Calculated properties

Ta4N5 (space group I4/m), O trapped at a vacancy of N, the lowest of the inequivalent N sites, O next to 5 Ta and 1 N
functional: PBEsol on rescaled r²SCAN geometries
remark: not checked against measurements
interstitial O–vacancy binding energy without zero-point correction (positive = attractive): 5.19 eV
vacancy trap binding energy for the oxygen interstitial (attraction positive, r2SCAN ZPVE included): 5.23 eV

zirconium disilicide (space group Cmcm), O trapped at a vacancy of Si, the lowest of the inequivalent Si sites, O next to 1 Si and 2 Zr
functional: RPBE on rescaled r²SCAN geometries
remark: not checked against measurements
interstitial O–vacancy binding energy without zero-point correction (positive = attractive): 1.14 eV
vacancy trap binding energy for the oxygen interstitial (attraction positive, r2SCAN ZPVE included): 1.16 eV

NiSi2 (space group Fm-3m), O trapped at a vacancy of Ni, O next to 2 Si
functional: PBEsol on rescaled r²SCAN geometries
remark: not checked against measurements
interstitial O–vacancy binding energy without zero-point correction (positive = attractive): 1.03 eV
vacancy trap binding energy for the oxygen interstitial (attraction positive, r2SCAN ZPVE included): 1.04 eV